Calculated properties

According to r2SCAN, an O atom (bonded to 2 In and 2 Zn; 3.36 Å from the defect) at an O vacancy (charge 0; the missing O was bonded to 4 Zn; nearest metals Zn at 1.5 Å, Zn at 1.9 Å, Zn at 2.2 Å, Zn at 2.3 Å and Zn at 3.3 Å) in amorphous oxide of In and Zn in the atomic ratio 1:3 (remark: such values missed their lab check; a learned potential made the glass; includes a lasting rearrangement of the glass) has a ¹⁷O quadrupole coupling constant (C_Q) of 2.44 MHz and an asymmetry ηQ of the quadrupole coupling tensor of 0.65.
According to r²SCAN with HSE06 band edges, Na on Zr's site in HfZrO4 [P21] (an ordered alloy) (remark: a charge may not be stable; the host's gap may be too narrow; the carriers probably lie mostly on the host's atoms) has a (0/-) acceptor level above the valence band of 1.09 eV and a (0/-) acceptor level below the conduction band of 4.62 eV.
According to RPBE//rev-vdW-DF2, cyclo[CH(SiI3)CHCHCHCH]* ⟶ cyclo[CH(SiI2)CHCHCHCH]* + I* on NbSi2(10-12) with Si termination (remark: the surface itself rearranges; the barrier may be too low, as DFT didn't follow the whole path) has a saddle-point energy with respect to the gaseous reactant of 0.94 eV.
According to PBEsol ΔSCF on r²SCAN+rVV10 geometries, a C atom (in C2H5O; bonded to 3 H and C) of reacted SiMe3(OEt) (split into C3H9Si (on O) and C2H5O (on Mo)) on Mo(110), with half a layer of O in threefold hollows (2×1) (coverage 0.89 per nm²) (remark: not checked against measurements; other products may be lower) has a core-level C 1s binding-energy shift (relative to C bonded to 3 H and C in gaseous SiMe3(OEt), after adding the adsorbate-free surface's work function) of -0.42 eV.
At the HSE06 (partly with r²SCAN force constants) + T-matrix and Boltzmann transport level, the point defect Au_Ge in zincblende Ge0.5Si0.5 (ordered host, 1×10²⁰ defects per cm³ in charge state -1, excluding free-carrier scattering) (remark: the same calculation in r2SCAN missed its lab check on dopants that give free carriers; rough, as its electronic state depends on the k-points; the real, disordered material conducts heat much less well; the force constants are rough) shows a ⟨τph-def⁻¹⟩ at 0.5 THz (mass difference only) of 0.029 ns⁻¹, a ⟨τph-def⁻¹⟩ at 1 THz (mass difference only) of 0.63 ns⁻¹, a ⟨τph-def⁻¹⟩ at 1.5 THz (mass difference only) of 6.0 ns⁻¹, a ⟨τph-def⁻¹⟩ at 2 THz (mass difference only) of 79 ns⁻¹, a ⟨τph-def⁻¹⟩ at 3 THz (mass difference only) of 56 ns⁻¹ and a ⟨τph-def⁻¹⟩ at 4 THz (mass difference only) of 38 ns⁻¹.
According to RPBE-D3//r²SCAN+rVV10, H2S adsorbed on amorphous HfO2 with 6.7 F per nm² (coverage 0.84 per nm², intact) (remark: not checked against measurements; one small patch, and a learned potential made the glass; the surface is metastable, as it has a lower form) has an Ead (negative values indicate attraction to the surface) of -0.73 eV.
According to rev-vdW-DF2//r²SCAN+rVV10, atomic H adsorbed on α-cristobalite SiO2(101) with 4.9 OCH3 per nm² (0.61/nm² coverage) (remark: not checked against measurements; at best metastable, as a reacted form is lower in r2SCAN+rVV10) has an Ead (negative values indicate attraction to the surface) of -0.08 eV and a binding energy relative to ½ H2 (negative = more stable than ½ H2) of 2.35 eV.
According to transition-state theory on r²SCAN+rVV10, the reaction Si-CH3 + HF → Si-F + CH4 of one molecule with one Si-CH3 bond in a-SiC:H (42 at.% H, Si40C44H60) (for cleavage of one typical Si–C bond of length 1.88 Å, Si center bound to 4 C, departing C bound to 3 H and 1 Si, angles at C of 106°, 108° and 120° to the bond) (remark: not checked against measurements; the glass is a bond-switching model; may be several orders of magnitude too high; no tunnelling or back reaction) has a base-10 logarithm of the unimolecular rate constant in s⁻¹ for reaction of the pre-reactive complex at 25 °C of -20.2 and a log₁₀ k_eff (effective rate per bond in s⁻¹, equilibrium with 1 bar gas, 25 °C) of -21.5.
At the LAK on r²SCAN geometries level, an O atom (bonded to 1 Ga and 2 Zn; 3.00 Å from the defect) at an O vacancy holding two H (charge 0; as two H on metals; the missing O was bonded to 2 In and 1 Ga; nearest metals In at 1.8 Å, Ga at 1.8 Å, In at 2.3 Å, Ga at 3.1 Å and Ga at 3.2 Å) in non-crystalline In–Ga–Zn oxide with [In]:[Ga]:[Zn] = 1:3:2 (remark: such values missed their lab check; a learned potential made the glass) shows a ¹⁷O quadrupole coupling constant (C_Q) of 4.25 MHz.
According to HSE06//r²SCAN+rVV10, hydroxylated bixbyite In2O3(111) (3.4 bridging OH/nm²) after adsorption of 1.1 HCl/nm² (surface unit cell of 1.78 nm²) (remark: a rebuilt layer, which a real surface needn't reach) has a highest occupied state of the slab's upper half relative to the vacuum level of -7.22 eV and a conduction band minimum of the slab's upper half relative to vacuum of -4.36 eV.
According to PBEsol, the open step along [1-100] on the (0001) surface of Co [P63/mmc] (unreconstructed, one layer high, from the vicinal (11-26) surface with terraces 3.7 Å wide, mean of two alternating steps) (remark: the same calculation in r2SCAN+rVV10 missed its lab check) has a step energy per repeat unit along the edge of 914 meV and an E_step per unit length of 215.0 meV/Å.
According to ωB97M(2)//PBE0-D3(BJ), the gas-phase reaction Ta(OMe)5 + H2 → TaH(OMe)4 + MeOH (remark: not checked against measurements; the saddle lies below the separated products) has a one-step enthalpic barrier at 298 K, measured from the isolated reactants of 109.4 kJ mol⁻¹.
At the HSE06 level, V_N–H_i in beta-trisilicon tetranitride (charge -1, spin 1/2, on the N site with 3 Si at a mean 1.74 Å, about C1 symmetry, nucleus: Si with 1 H at 1.71 Å and 3 N at 1.77 to 1.81 Å, 2.93 Å from the atom with the most spin) (remark: this charge is never the stable one; the isotropic part lacks core polarization) shows a ²⁹Si A-tensor principal component of least magnitude of -415 MHz, a ²⁹Si A-tensor principal component of second-largest magnitude of -420 MHz and a ²⁹Si principal hyperfine coupling constant of largest magnitude of -481 MHz.
According to HSE06 on r²SCAN geometries, a Zn atom (bonded to 4 O; 3.88 Å from the defect) at interstitial H (charge -1; as a hydroxyl; nearest metals Zn at 2.3 Å, Ga at 2.3 Å, In at 2.6 Å, Ga at 2.7 Å and Ga at 3.2 Å) in amorphous InGaZnO4 (remark: such values missed their lab check; a learned potential made the glass; it may ionize in a larger cell; metals trap two of the electrons, and in HSE06 such forms are almost never as stable as charge +1; includes a lasting rearrangement of the glass) has a ⁶⁷Zn quadrupole coupling C_Q (eQV_zz/h) of 44.1 MHz.
At the HSE06 on r²SCAN+rVV10 geometries level, a MoSe2/MoSe2/WSe2 trilayer (bottom to top) with AbA BaB AcA stacking (atomic planes listed from the bottom, A/B/C for anions, layers strained to share one in-plane unit cell) (remark: not checked against measurements) shows a computed band gap of 1.60 eV.
At the PBEsol on r²SCAN geometries level, vacancy-mediated Ni diffusion in tantalum mononitride [P-6m2] (substitutional on the Ta site, paired with V_Ta) (remark: the same calculation in r2SCAN missed its lab check; a lower path may be missing) shows a diffusion activation energy at constant vacancy concentration of 2.59 eV.
According to scalar-relativistic CCSD(T), an isolated Xe⁰–Pt⁰ atom pair (lowest electronic state obtained, classical binary collision, repulsive part of the potential only, energy in the centre-of-mass frame) (remark: not checked against measurements) has a transport cross section at 100 eV of 5.79 Å², a transport cross section at 300 eV of 3.89 Å², a transport cross section at 1000 eV of 2.27 Å² and a transport cross section at 3000 eV of 1.27 Å².
According to r²SCAN+rVV10//rev-vdW-DF2, the surface reaction CO2_ads → CO_ads + O_ads on Rh(111) with 6.0 × 10¹⁴ cm⁻² of preadsorbed O (1.01 nm² surface supercell) (remark: the same calculation in rev-vdW-DF2 missed its lab check on clean surfaces' barriers; the barrier may be too high, as the path starts above the reactants' lowest state; the slab's lower magnetic state isn't used) has a forward activation barrier from the adsorbed reactant of 1.32 eV, a reverse barrier referenced to the products adsorbed separately of 1.55 eV, a saddle-point energy with respect to the gaseous reactant of 0.88 eV and a ΔΔE_TS (covered − clean, each vs. gas phase) of 0.73 eV.
At the r2SCAN level, F migration by the interstitial mechanism in TiSi2 [Cmcm] (remark: not checked against measurements) shows a 3D migration energy barrier Em without zero-point correction of 0.75 eV and a zero-point-corrected energy barrier to three-dimensional migration of 0.72 eV.
According to HSE06 on r²SCAN geometries, an O atom (bonded to 1 In, 1 Ga and 1 Zn at 1.83 to 2.10 Å) in amorphous In-Ga-Zn oxide (In:Ga:Zn = 4:1:1) (defect-free, quenched sample 3) (remark: such values missed their lab check; a learned potential made the glass) has a ¹⁷O quadrupole coupling constant (C_Q) of 4.97 MHz.
According to ωB97X-D3(BJ), gaseous SiH3⁺ (singlet, cation of: silyl radical) has a net atomic charge of silicon in the Hirshfeld scheme of 0.91 e and a Hirshfeld charge q(H) per atom of 0.03 e.
According to PBE0-D3(BJ), the gas-phase reaction Ge(OEt)4 → GeH(OEt)3 + MeCHO (remark: not checked against measurements) has a molar enthalpy of reaction, Δ_rH_m, at 298 K of 110.6 kJ mol⁻¹ and a reaction entropy at 298 K and 1 bar of 193 J/(mol K).
According to LDA, the perovskite polymorph of SrTiO3 (biaxially strained (111) film, ε = -2%, space group P-1, pseudo-cubic frame with a ≤ b ≤ c) (remark: the same calculation in r2SCAN+rVV10 missed its lab check; r2SCAN+rVV10 missed a lab check of how strain shifts anatase's soft mode; omits the quantum motion that keeps real SrTiO3 non-polar) has a soft-mode frequency along the a axis of 105 cm-1, a b-axis soft-mode frequency of 105 cm-1, a frequency of the c-polarised soft phonon of 118 cm-1, a ratio of the soft-mode dielectric strength to the ionic permittivity along a of 0.59, a b-axis soft-mode contribution normalized to the b-axis ionic dielectric constant of 0.58 and a fractional soft-mode contribution to ε_ion along c of 0.81.
According to scalar-relativistic Hartree-Fock, an isolated Ti⁰–Lu⁰ atom pair (state: lowest found, energy reference: free atoms) (remark: not checked against measurements) has an E_int at R = 0.7 Å of 615.6 eV, an E_int at R = 0.8 Å of 362.3 eV, an E_int at R = 0.9 Å of 219.3 eV, an E_int at R = 1 Å of 137.2 eV, an E_int at R = 1.1 Å of 88.60 eV and an E_int at R = 1.2 Å of 58.69 eV.
According to harmonic transition-state theory on r²SCAN+rVV10//rev-vdW-DF2, the reaction Ni(CH3CH(CH2)CH3)(tmeda)Cl* → Ni(tmeda)Cl* + CH3CH(CH2)CH3* on Al/Ni-terminated NiAl(110) (tmeda: tetramethylethylenediamine) (remark: the same calculation in rev-vdW-DF2 missed its lab check on barriers) has a base-10 logarithm of the forward reaction rate constant in s⁻¹ at 200 °C of 4.0, a base-10 logarithm of the forward reaction rate constant in s⁻¹ at 300 °C of 5.6, a base-10 logarithm of the forward reaction rate constant in s⁻¹ at 400 °C of 6.8 and a log10 of the backward rate constant in site⁻¹ s⁻¹ at 300 °C and unit coverages of -2.7.
According to CCSD(T)//ωB97X-D3(BJ), the gas-phase DI process e⁻ + TiCl2(OH)2 → 2e⁻ + TiCl2(OH)⁺ + OH (remark: not checked against measurements; some of this molecule's thresholds have a large triples correction) has a thermochemical reaction threshold ΔE(0 K) of 12.96 eV.
According to transition-state theory on r²SCAN+rVV10, the reaction RuCp2 → C10H9Ru* + H* (by C-H scission; RuCp2 = bis(cyclopentadienyl)ruthenium) at a full inhibitor layer of butylphosphonic acid (bound by BuPO3H2 → PC4H10O3* + ½ H2; 5.4 per nm²) on bare Cu(111) (1.48 nm² cell, gas at 10 Pa) (remark: not checked against measurements; a surface atom is drawn up, over an unknown barrier; an inhibitor lifts off the surface, over an unknown barrier; from a constrained structure, not a true saddle; includes a rearrangement of the surface; the inhibitors move aside, over an unknown barrier; with estimated vibrations) has an Ea(from adsorbed state, 250 °C) in the Arrhenius rate law of 4.23 eV, a log10 of the first-order pre-exponential factor for reaction of the adsorbed species in s⁻¹ at 250 °C of 12.7, a log10 k_fwd (k_fwd in s⁻¹, adsorbed reactant) at 250 °C of -28.0 and a log10 of the reactive sticking coefficient at 250 °C of -41.1.
According to harmonic transition-state theory on optB88-vdW//rev-vdW-DF2, the reaction ScCp3* + H* → ScCp2* + CpH* on Al/Sc-terminated Al3Sc(111) (remark: the same calculation in rev-vdW-DF2 missed its lab check on barriers; only an estimate, as no saddle converged) has a log₁₀(k1/s⁻¹), forward step, per site with θ = 1 for each adsorbed reactant, T = 200 °C of -6.7, a log₁₀(k1/s⁻¹), forward step, per site with θ = 1 for each adsorbed reactant, T = 300 °C of -3.3, a log₁₀(k1/s⁻¹), forward step, per site with θ = 1 for each adsorbed reactant, T = 400 °C of -0.9 and a log10 of the backward rate constant in site⁻¹ s⁻¹ at 300 °C and unit coverages of -1.2.
At the scalar-relativistic LDA level, an isolated Cr⁰–La⁰ atom pair (state: lowest found, energy reference: free atoms) (remark: not checked against measurements) shows an E_int at R = 0.3 Å of 8361.6 eV, an E_int at R = 0.35 Å of 5638.9 eV, an E_int at R = 0.4 Å of 3957.7 eV, an E_int at R = 0.45 Å of 2827.3 eV, an E_int at R = 0.5 Å of 2019.6 eV and an E_int at R = 0.6 Å of 1080.7 eV.
At the r²SCAN+rVV10//rev-vdW-DF2 level, the CH2CCHC(CH2)OH adsorbate on a Sc/Si-terminated ScSi(010) slab (bulk axes c < a < b) (remark: the same calculation in rev-vdW-DF2 missed its lab check) shows an adsorption energy, with more negative values meaning stronger binding of -3.21 eV and a ΔE_form with CH4, H2O and H2 gases as the energy reference of 5.41 eV.
According to PBEsol, interstitial F diffusion in wurtzite beryllia (path: the lowest for long-range travel within one plane, charge -1) (remark: a rival form or path lies close; not checked against measurements) has a migration volume (positive if pressure raises the barrier) of 1.6 Å3, a dE_m/dε for in-plane biaxial strain, (001) plane (ε > 0 in tension) of 81 meV/%, a lower limit over orientations of the slope of hopping barrier versus tensile strain, uniaxial loading along [100] of 30 meV/% and a highest change in migration barrier per unit tensile strain over all orientations, uniaxial stress along [100] of 30 meV/%.
According to r²SCAN-D4//PBE0-D3(BJ), the gas-phase reaction Si(NH2)2(NMe2)2 → Si(NH2)2(NMe2) + NMe2 (remark: not checked against measurements) has a bond dissociation energy at 298 K (as an enthalpy) of 374.9 kJ mol⁻¹.